With PBE0-D3(BJ)//ωB97X-D3(BJ), we obtain for the gas-phase dissociation Rh(iPr-amd)(CO)2 → Rh(iPr-amd)(CO) + CO (iPr-amd: N,N'-diisopropylacetamidinato) (remark: not checked against measurements) a bond dissociation energy at 0 K of 2.33 eV. With LAK on r²SCAN geometries, we obtain for an O atom (bonded to 3 In and 1 Zn; 3.21 Å from the defect) at an O vacancy holding one H (charge +1; as H on metal; the missing O was bonded to 4 In and 1 Zn; nearest metals Zn at 1.9 Å, In at 2.4 Å, In at 2.6 Å, In at 2.8 Å and In at 2.8 Å) in amorphous InZnO_x (In/Zn = 5/1) (remark: such values missed their lab check; a learned potential made the glass) a quadrupole coupling C_Q of ¹⁷O of -2.56 MHz.